DFT results

| Crystal | Case | Method | Remark | Quadrupole coupling C_Q of ¹⁷O [MHz] | Field-gradient asymmetry η |
|---|---|---|---|---|---|
| amorphous InGaZnO4 with a low mass density of 4.75 g cm⁻³ | O atom (bonded to 2 In, 1 Ga and 1 Zn; 2.49 Å from the defect) at an O vacancy holding two H (charge +2; as one H on metal and a hydroxyl; the missing O was bonded to 2 In and 1 Ga; nearest metals Ga at 1.7 Å, In at 2.0 Å, In at 2.4 Å, Ga at 3.3 Å and Zn at 3.8 Å) | r²SCAN | such values missed their lab check; a learned potential made the glass | 3.30 | 0.61 |